Simulation summary

Experiment gives Ag2MoO4 (Fd-3m) a formation enthalpy of -200.5 kcal/mol (298 K). With DFT (LDA), we obtain for Ag2MoO4 (Fd-3m) (remark: doubtful: it includes the strain energy of another functional's geometry) a formation energy of -1.32 eV per atom.